First-principles data

compound  space group  case  method  remark  result
InMoO3  Pnma, no. 62  -  r2SCAN+U  -  net magnetic moment μ 0.00 μB/atom
HoCr2O5  P-1  -  PBEsol+DMFT at 600 K  4f levels left out  magnetic-ion contribution to the states at the poorer edge of that gap 60 %
As2Ca2HgPt  Pmmn, no. 59  -  r2SCAN with spin-orbit coupling  -  E_inv (r2SCAN, negative for inverted bands) -0.22 eV
Co4Pt  I4/m  (100) surface  DFT (r2SCAN)  -  surface energy per unit area 2.29 J m⁻²
Sr2IrO5  Pna21  -  DFT (r2SCAN)  -  enthalpy of formation -2.07 eV per atom
ZrO2  Pbcn  -  DFT (r2SCAN)  -  net magnetic moment μ 0.00 μB/atom
BaRu2O5  R3m  -  DFT (r2SCAN)  -  net magnetic moment μ 0.45 μB/atom
La4MoO14W3  C2/m, no. 12  -  r2SCAN+U  -  net magnetic moment μ 0.36 μB/atom
Cu3SiTe  P1  -  r2SCAN+rVV10  -  enthalpy of formation -0.05 eV per atom
Hf4La3N3  R-3m, no. 166  -  DFT (r2SCAN)  the magnetic order is undecided  maximum local moment m_max 0.20 μB; magnetization 0.02 T; Fermi-level spin polarization magnitude 1 %; FM stabilisation energy against the most favourable competing order 0.0 meV per magnetic atom
CoFe6Pt2  I4/mmm, no. 139  -  DFT (r2SCAN)  the magnetic order is undecided  net magnetic moment μ 2.26 μB/atom
S9Sc4Zr5  P-6m2, no. 187  -  r2SCAN+rVV10  -  modulus of rigidity (G) 83 GPa; tensile modulus 206 GPa